tetragonal Rh$_3$Zr$_2$Mg (#123) / DFT-PBEsol / ρ$_{0λ}$ within the basal plane: 10.71 10⁻¹⁶ Ω m² / product of resistivity and electron mean free path along the c direction: 28.43 10⁻¹⁶ Ω m² / Poisson's ratio (Hill): 0.357